A (110)-oriented surface of cubic MnRuSnTi in F-43m (8.7 Å thick layer) was studied in MVS (remark: doubtful), where its magnetic moment equals 0.76 μB per atom.
Within DFT-HSE06, Zr on the Al site (site 1 of 2) in monoclinic Al4O7Sr in C2/c (1 of 8 replaced) (remark: doubtful: differences from other cells or methods may come from unequal k-meshes, smearings or other settings) is found to have a largest spin moment on one atom of 0.287 μB.
monoclinic HfSe3TeTi in P2_1/m was studied in rVV10 (remark: doubtful: the average over energy may be far from the value at the Fermi level itself, and can even change the other way), where its density of states within about 0.4 eV of the Fermi level equals 0.415 states/eV per atom.
Within PBE0, monoclinic Cu2OSc6 in P2_1/c is found to have a calculated widest gap near the Fermi level of 0.785 eV and a calculated gap between filled and empty levels of 0.785 eV.
Within DFT (LDA), Sb on the As site (8-fold site) in orthorhombic As3Ca6O2 in Fmmm (1 of 9 replaced) (remark: doubtful: it includes the strain energy of another functional's geometry) is found to have a substitution energy of 0.75 eV.
Within LDA+U, tetragonal CaF4V in I4_1md is found to have a largest spin moment on one atom of 2.644 μB.
Within DFT-r2SCAN, a (100)-oriented surface of orthorhombic AgMo6 in Fmmm (7.8 Å thick layer) is found to have a density of states within about 0.2 eV of the Fermi level of 0.849 states/eV per atom.
Within r2SCAN+SOC, the (100) surface of Ba2TaS2Se2 in I4/mmm (11.9 Å film) (remark: doubtful: it includes the strain energy of another functional's geometry) is found to have a surface energy of 0.57 J/m².
cubic Cu4NbRu in F-43m was studied in AM05 (remark: doubtful: it includes the strain energy of another functional's geometry), where its formation energy equals 0.00 eV per atom.
A neutral Ni antisite on the Ge site (site 2 of 3) in monoclinic Ge2NiSr in P2/m (32 atoms per supercell, pure elements as reference) was studied in DFT-HSE06 (remark: doubtful: it includes the strain energy of another functional's geometry), where its formation energy equals 0.88 eV.
A (101)-oriented surface of tetragonal NiRu4Zr5 in P4/mmm (9.5 Å thick layer) was studied in HISS, where its work function equals 3.57 eV.
Within DFT-HSE06, a (001)-oriented surface of orthorhombic Au5Cu6Mn in Immm (11.8 Å thick layer) (remark: doubtful: it includes the strain energy of another functional's geometry) is found to have a surface energy of 1.13 J/m².